Calculated properties

Q: What does r2SCAN give for an O vacancy in amorphous InGaZnO4 of low density (4.75 g/cm³) (168-atom sample no. 3, Fermi level at the conduction band minimum, against ½O2) (remark: a learned potential made the glass; not checked against measurements)?
A: The E_form,min + E_mig (long-range), charge +2 is 4.02 eV.